{"formula": "SrMgAg5", "case": "film, in (100) orientation,, ~7 Å thick, outermost Ag replaced by Cu", "xc": "HSE06", "work function φ [eV]": 3.9}
{"formula": "HfCuZn (10-10) surface", "sg": "#189", "case": "11.7 Å slab", "xc": "r2SCAN", "average nearest-neighbor distance ⟨dNN⟩ [angstrom]": 2.560, "height difference between the highest and lowest nuclei in the film [angstrom]": 10.31, "shortest interatomic distance [angstrom]": 2.466}
{"formula": "RhZnSb", "sg": "#216", "xc": "HSE06", "near-Fermi-level density of states (DOS, window half-width ≈ 0.4 eV) [states/eV per atom]": 0.438}
{"formula": "NbAu2 (10-10) surface", "sg": "#191", "case": "16.0 Å slab", "xc": "r²SCAN+SOC", "remark": "doubtful: it includes the strain energy of another functional's geometry", "surface energy σ [J/m2]": 2.1}